Relaxed structures from a DFT study of a Si dangling bond (backed by three O) near the interface of SiO2 on Si(001)

They can include metastable forms and reference structures, such as a clean host or a free molecule. Learned potentials proposed many of the starting structures, and made any amorphous part.

A reaction's end (FH6O86Si166, net moment 1 μB), relaxed in HSE06:
259
Lattice="12.1738 0 0 0 12.1738 0 -0.3008 0.1299 29.8115" pbc="T T T"
O 0.973 8.332 0.035
O 5.986 6.082 0.134
Si 9.374 11.266 0.133
O 3.826 1.379 0.256
Si 2.467 8.958 0.418
O 10.436 10.118 0.514
Si 2.274 0.926 0.57
Si 5.304 1.919 0.725
Si 4.495 5.562 0.652
Si 7.472 6.626 0.699
Si 11.731 7.687 0.657
Si 7.133 10.573 0.657
Si 11.915 3.914 0.77
Si 9.569 3.298 0.93
O 9.872 0.331 1.025
Si 2.333 10.984 1.705
Si 3.526 7.347 1.837
Si 10.918 9.442 1.947
Si 6.125 0.08 1.953
Si 1.124 2.437 1.976
Si 12.107 5.878 2.009
Si 7.214 8.597 1.957
Si 4.829 3.743 2.082
Si 8.422 4.978 2.066
Si 9.666 1.404 2.243
Si 0.527 10.418 3.187
Si 4.183 11.561 3.166
Si 2.929 3.146 3.332
Si 1.775 6.646 3.275
Si 5.332 8.014 3.256
Si 6.647 4.289 3.428
Si 10.257 5.562 3.411
Si 9.049 9.097 3.352
Si 7.813 0.691 3.459
Si 11.59 1.782 3.468
Si 3.553 1.223 4.574
Si 1.134 8.551 4.56
Si 4.758 9.806 4.646
Si 10.883 3.681 4.706
Si 2.372 4.922 4.736
Si 5.997 6.184 4.655
Si 8.449 10.963 4.689
Si -0.042 12.11 4.741
Si 7.209 2.487 4.805
Si 9.659 7.349 4.781
Si 1.787 0.612 6.029
Si 5.335 1.836 6.032
Si 11.531 7.975 6.033
Si 2.936 9.158 5.987
Si 6.6 10.37 6.025
Si 9.07 3.076 6.089
Si 0.527 4.308 6.056
Si 4.207 5.533 6.051
Si 7.804 6.739 6.071
Si 10.267 11.558 6.062
Si 9.672 1.232 7.405
Si 1.146 2.457 7.375
Si 4.779 3.678 7.389
Si 8.432 4.906 7.42
Si -0.069 6.137 7.399
Si 3.571 7.355 7.388
Si 7.208 8.561 7.419
Si 10.884 9.757 7.429
Si 2.361 10.968 7.389
Si 5.989 12.197 7.387
Si 7.825 0.639 8.738
Si 11.497 1.86 8.747
Si 2.959 3.079 8.744
Si 6.603 4.273 8.761
Si 10.273 5.523 8.753
Si 1.756 6.726 8.753
Si 5.391 7.939 8.774
Si 9.046 9.144 8.778
Si 0.534 10.396 8.764
Si 4.175 11.574 8.753
Si -0.074 0.056 10.118
Si 3.562 1.246 10.093
Si 7.234 2.459 10.114
Si 10.898 3.694 10.107
Si 2.372 4.899 10.113
Si 5.988 6.092 10.134
Si 9.638 7.304 10.137
Si 1.124 8.549 10.094
Si 4.786 9.766 10.118
Si 8.436 10.998 10.101
Si 5.393 1.845 11.444
Si 2.948 9.137 11.44
Si 1.746 0.663 11.481
Si 9.062 3.103 11.464
Si 0.568 4.275 11.471
Si 4.169 5.494 11.517
Si 7.816 6.675 11.507
Si 11.479 7.925 11.456
Si 6.611 10.396 11.459
Si 10.259 11.626 11.453
Si 9.68 1.296 12.816
Si 4.804 3.637 12.844
Si -0.035 6.099 12.806
Si 3.53 7.346 12.847
Si 7.187 8.547 12.78
Si 10.832 9.766 12.762
Si 2.33 10.96 12.762
Si 5.996 12.223 12.822
Si 1.186 2.483 12.891
Si 8.443 4.861 12.916
Si 8.989 9.197 14.108
Si 0.499 10.321 14.082
Si 4.139 11.554 14.12
Si 7.829 0.746 14.152
Si 11.494 1.897 14.206
Si 10.355 5.505 14.181
Si 1.736 6.694 14.241
Si 5.371 7.978 14.154
Si 3.051 3.01 14.283
Si 6.573 4.223 14.274
Si 9.717 7.399 15.421
Si 8.372 11.065 15.426
Si -0.1 12.146 15.411
Si 5.971 6.164 15.481
Si 1.053 8.542 15.549
Si 4.773 9.785 15.531
Si 3.591 1.097 15.619
Si 10.921 3.704 15.631
Si 2.504 4.892 15.594
Si 7.142 2.386 15.735
Si 7.94 6.591 16.637
Si 10.283 11.426 16.714
Si 1.777 0.096 16.797
Si 2.836 9.351 16.806
Si 6.439 10.927 16.757
Si 8.878 3.55 16.873
Si 0.687 4.306 16.917
Si 11.251 8.452 16.871
Si 5.536 1.042 16.991
Si 4.305 5.57 17.01
O 8.282 5.06 17.1
O 10.737 9.945 17.241
O 2.327 10.816 17.305
O 0.396 5.755 17.6
H 4.794 4.344 17.707
H 10.04 0.132 17.887
O 7.846 7.621 17.898
O 3.081 8.416 18.143
O 6.879 10.149 18.146
O 1.264 0.754 18.193
O 1.067 3.331 18.168
O 9.196 3.098 18.416
O 11.343 7.824 18.378
Si 4.151 7.3 18.648
Si 11.681 6.32 18.817
Si 7.031 8.676 18.799
Si 1.592 2.078 19.038
O 10.341 5.45 18.951
O 5.545 8.065 18.957
Si 4.619 1.334 19.207
O 3.202 2.167 19.234
Si 9.649 4.137 19.581
O 4.371 12.013 19.816
O 3.716 6.739 20.14
O 5.635 2.135 20.185
O 0.354 6.279 20.175
O 7.836 8.831 20.186
O 0.78 1.985 20.434
O 8.399 4.643 20.441
O 10.751 3.406 20.468
O 6.075 5.739 20.805
H 2.408 7.832 21.03
Si 3.443 11.396 21.05
O 10.584 0.876 21.135
O 8.001 1.47 21.097
O 8.714 11.151 21.129
Si 11.531 2.196 21.169
Si 4.71 6.368 21.395
Si 6.549 2.029 21.513
Si 7.267 4.925 21.53
Si 8.12 9.702 21.518
Si 0.492 6.9 21.645
Si 9.112 0.44 21.659
O 1.688 8.008 21.651
O 4.21 10.119 21.71
O 6.719 3.521 22.111
O 11.327 7.659 22.075
H 1.457 9.523 22.099
O 3.357 0.383 22.188
O 5.042 7.71 22.213
O 4.002 5.25 22.315
O 6.726 9.809 22.312
F 1.343 10.43 22.352
O 9.197 9.028 22.493
O 5.861 1.089 22.646
O 0.8 5.676 22.638
Si 5.237 9.268 22.602
O 11.767 2.664 22.698
O 7.771 5.823 22.779
Si 4.333 1.147 23.209
O 3.904 2.699 23.178
O 9.975 4.586 23.208
Si 10.375 8.243 23.232
O 9.04 0.523 23.274
Si 3.884 4.244 23.579
Si 11.001 3.512 23.841
Si 8.949 5.647 23.87
O 9.718 7.043 24.099
Si 1.083 5.306 24.179
O 11.26 9.148 24.238
O 5.005 9.428 24.204
O 2.467 4.516 24.289
O 11.301 0.255 24.49
Si 9.849 0.939 24.6
O 4.238 0.469 24.684
O 10.093 2.528 24.737
O -0.082 4.318 24.721
O 5.05 4.536 24.666
O 1.14 6.67 25.024
O 1.698 12.015 24.985
O 4.809 7.064 25.163
O 8.401 5.11 25.282
Si 5.441 8.517 25.473
O 7.064 8.508 25.638
Si 0.226 12.164 25.626
Si 3.089 0.115 25.769
Si 11.18 9.379 25.847
O 9.061 0.461 25.904
Si 4.952 5.621 25.863
O 9.593 9.421 26.131
O -0.242 10.75 26.304
Si 1.13 7.376 26.475
O 2.27 8.521 26.506
O 0.323 1.312 26.601
O 11.878 8.136 26.634
Si 8.078 9.274 26.65
O 6.288 5.737 26.748
O 3.31 11.011 26.73
O 2.92 1.397 26.753
Si 7.759 5.077 26.757
O 3.691 5.228 26.77
O 7.471 10.764 26.839
O 4.816 8.991 26.892
O 7.469 3.562 27.214
Si 8.292 12.108 27.201
Si 3.319 9.49 27.262
Si 1.569 1.927 27.48
O 1.76 3.548 27.638
O 1.402 6.202 27.576
O 7.291 1.049 27.78
Si 2.492 5.004 27.817
O 8.73 5.891 27.77
O 8.169 8.48 28.051
Si 7.296 2.525 28.431
O 9.333 11.738 28.38
Si 8.741 7.159 28.81
O 3.005 9.395 28.849
O 1.29 1.219 28.912
H -0.163 4.276 29.171
H 6.041 10.487 29.23
O 5.904 2.601 29.269
O 3.174 5.176 29.278
O 10.266 7.429 29.349
O 8.563 2.823 29.381

A reaction's end (FH6O86Si166, net moment 1 μB), relaxed in HSE06:
259
Lattice="12.1738 0 0 0 12.1738 0 -0.3008 0.1299 29.8115" pbc="T T T"
O 0.971 8.329 0.036
O 5.981 6.08 0.132
Si 9.373 11.26 0.135
O 3.821 1.376 0.253
Si 2.465 8.953 0.425
O 10.435 10.112 0.515
Si 2.27 0.921 0.571
Si 5.3 1.914 0.723
Si 4.492 5.557 0.651
Si 7.468 6.624 0.696
Si 11.73 7.683 0.659
Si 7.131 10.57 0.657
Si 11.911 3.912 0.768
Si 9.566 3.294 0.93
O 9.872 0.327 1.025
Si 2.33 10.981 1.708
Si 3.524 7.342 1.84
Si 10.916 9.438 1.95
Si 6.122 0.076 1.952
Si 1.122 2.435 1.974
Si 12.105 5.875 2.009
Si 7.211 8.594 1.956
Si 4.828 3.739 2.08
Si 8.419 4.976 2.063
Si 9.664 1.401 2.243
Si 0.524 10.417 3.188
Si 4.18 11.559 3.167
Si 2.927 3.145 3.329
Si 1.772 6.644 3.276
Si 5.329 8.013 3.256
Si 6.645 4.288 3.426
Si 10.253 5.562 3.409
Si 9.046 9.095 3.352
Si 7.809 0.69 3.457
Si 11.588 1.782 3.466
Si 3.55 1.223 4.573
Si 1.131 8.55 4.56
Si 4.755 9.805 4.646
Si 10.88 3.681 4.704
Si 2.37 4.92 4.735
Si 5.994 6.183 4.654
Si 8.446 10.963 4.687
Si -0.045 12.11 4.74
Si 7.206 2.486 4.803
Si 9.656 7.348 4.78
Si 1.784 0.614 6.027
Si 5.332 1.838 6.03
Si 4.205 5.534 6.049
Si 11.527 7.975 6.032
Si 2.933 9.159 5.986
Si 6.597 10.371 6.024
Si 9.067 3.077 6.087
Si 0.523 4.309 6.054
Si 7.801 6.74 6.07
Si 10.263 11.559 6.06
Si 9.669 1.234 7.403
Si 1.144 2.459 7.372
Si 4.777 3.68 7.387
Si 8.429 4.907 7.418
Si -0.072 6.138 7.397
Si 3.569 7.357 7.387
Si 7.205 8.563 7.418
Si 10.88 9.759 7.428
Si 2.358 10.97 7.388
Si 5.985 12.199 7.384
Si 7.821 0.643 8.735
Si 11.494 1.863 8.744
Si 2.956 3.083 8.741
Si 10.27 5.526 8.75
Si 6.6 4.276 8.759
Si 1.753 6.729 8.751
Si 5.389 7.943 8.773
Si 9.042 9.148 8.776
Si 0.53 10.4 8.762
Si 4.171 11.578 8.751
Si -0.078 0.06 10.116
Si 3.559 1.251 10.091
Si 7.23 2.463 10.113
Si 10.895 3.697 10.104
Si 2.371 4.902 10.111
Si 5.985 6.096 10.131
Si 9.634 7.307 10.134
Si 1.121 8.553 10.091
Si 4.783 9.771 10.116
Si 8.433 11.004 10.099
Si 5.388 1.851 11.442
Si 2.945 9.141 11.437
Si 1.742 0.668 11.477
Si 9.06 3.107 11.46
Si 0.564 4.281 11.467
Si 4.168 5.498 11.516
Si 7.813 6.68 11.504
Si 11.475 7.931 11.451
Si 6.608 10.405 11.457
Si 10.255 11.635 11.452
Si 5.994 0.058 12.822
Si 9.675 1.305 12.818
Si 4.802 3.642 12.845
Si -0.039 6.107 12.8
Si 3.528 7.35 12.844
Si 7.184 8.555 12.774
Si 10.827 9.773 12.755
Si 2.327 10.966 12.757
Si 1.182 2.49 12.885
Si 8.442 4.865 12.911
Si 5.371 7.983 14.149
Si 8.984 9.207 14.102
Si 0.495 10.327 14.074
Si 4.136 11.558 14.115
Si 7.823 0.759 14.158
Si 11.492 1.911 14.204
Si 10.351 5.516 14.174
Si 1.732 6.699 14.236
Si 3.043 3.02 14.279
Si 6.575 4.226 14.272
Si 9.711 7.41 15.412
Si 8.364 11.072 15.422
Si -0.105 12.155 15.399
Si 5.974 6.168 15.47
Si 1.05 8.55 15.541
Si 4.767 9.787 15.528
Si 3.582 1.103 15.609
Si 10.922 3.723 15.629
Si 2.497 4.901 15.592
Si 7.146 2.401 15.751
Si 7.936 6.606 16.633
Si 10.278 11.438 16.703
Si 1.77 0.101 16.786
Si 2.83 9.354 16.804
Si 6.432 10.93 16.754
Si 8.89 3.575 16.884
Si 0.681 4.33 16.927
Si 11.247 8.461 16.858
Si 5.525 1.041 16.983
Si 4.304 5.583 16.992
O 8.301 5.087 17.117
O 10.733 9.956 17.221
O 2.325 10.824 17.296
O 0.4 5.774 17.619
H 4.79 4.353 17.684
H 10.039 0.141 17.879
O 7.83 7.645 17.885
O 3.071 8.42 18.137
O 1.255 0.766 18.177
O 1.047 3.344 18.175
O 6.863 10.168 18.154
O 9.236 3.137 18.424
O 11.335 7.847 18.366
Si 4.137 7.295 18.642
Si 7.011 8.687 18.797
Si 11.72 6.368 18.852
Si 1.575 2.085 19.031
O 10.389 5.488 19.036
O 5.526 8.081 18.954
Si 4.589 1.327 19.191
O 3.186 2.174 19.23
Si 9.673 4.164 19.607
O 4.275 12.005 19.805
O 3.735 6.646 20.081
O 5.616 2.082 20.188
O 0.448 6.416 20.17
O 7.824 8.838 20.182
H 11.55 10.253 20.216
O 0.775 1.97 20.433
O 10.754 3.403 20.495
O 8.403 4.64 20.454
F 2.081 10.906 20.672
O 6.076 5.731 20.812
O 10.582 0.867 21.145
O 7.992 1.455 21.093
Si 3.517 11.4 21.101
Si 11.532 2.188 21.178
O 8.709 11.143 21.152
Si 4.683 6.35 21.366
H 1.74 8.863 21.413
Si 6.542 2.012 21.51
Si 7.26 4.918 21.534
Si 8.119 9.687 21.524
Si 9.108 0.437 21.668
Si 0.559 6.975 21.675
O 4.238 10.119 21.725
O 1.762 8.026 21.882
O 11.306 7.629 22.046
O 6.706 3.504 22.099
O 3.343 0.363 22.221
O 5.035 7.691 22.186
O 4.004 5.228 22.307
O 6.729 9.784 22.327
O 9.196 9.01 22.494
O 5.851 1.068 22.643
O 0.838 5.702 22.624
Si 5.246 9.227 22.607
O 11.78 2.644 22.71
O 7.764 5.8 22.795
Si 4.336 1.144 23.23
O 3.899 2.686 23.186
O 9.971 4.56 23.207
Si 10.381 8.217 23.215
O 9.038 0.541 23.282
Si 3.885 4.239 23.575
Si 11.014 3.507 23.843
Si 8.954 5.628 23.873
O 9.726 7.024 24.096
Si 1.099 5.317 24.161
O 11.27 9.131 24.219
O 4.996 9.399 24.203
O 2.472 4.508 24.29
O 11.304 0.235 24.482
Si 9.859 0.938 24.606
O 4.24 0.453 24.695
O -0.072 4.334 24.702
O 5.054 4.519 24.665
O 10.125 2.522 24.758
O 1.157 6.668 25.024
O 1.699 11.99 24.977
O 4.802 7.044 25.174
O 8.415 5.096 25.29
Si 5.435 8.496 25.478
O 7.058 8.494 25.638
Si 0.224 12.144 25.624
Si 11.179 9.357 25.83
Si 3.085 12.273 25.777
O 9.074 0.456 25.91
Si 4.954 5.599 25.866
O 9.592 9.404 26.108
O -0.242 10.728 26.293
Si 1.131 7.365 26.475
O 2.263 8.517 26.52
O 0.322 1.291 26.598
O 11.873 8.118 26.626
Si 8.08 9.262 26.64
O 2.912 1.387 26.75
O 6.292 5.72 26.747
O 3.306 11.001 26.739
Si 7.764 5.064 26.759
O 3.696 5.2 26.776
O 7.479 10.755 26.829
O 4.813 8.981 26.895
O 7.473 3.548 27.213
Si 8.296 12.098 27.2
Si 3.318 9.479 27.272
Si 1.563 1.915 27.482
O 1.754 3.535 27.64
O 1.404 6.191 27.575
O 7.292 1.036 27.779
Si 2.49 4.99 27.818
O 8.729 5.879 27.777
O 8.177 8.473 28.043
Si 7.295 2.513 28.431
O 9.335 11.728 28.381
Si 8.741 7.153 28.81
O 1.285 1.205 28.911
O 3.01 9.39 28.859
H -0.167 4.276 29.17
H 6.043 10.485 29.227
O 5.901 2.59 29.264
O 3.17 5.167 29.28
O 8.559 2.812 29.383
O 10.265 7.424 29.351
